Calculated properties

| compound | symmetry | theory | Sc–Sb nearest-neighbor distance [Å] | Ba–Sb nearest-neighbor distance [Å] |
|---|---|---|---|---|
| BaSc2Sb2 | I4/mmm | r2SCAN+rVV10 | 2.91 | 3.76 |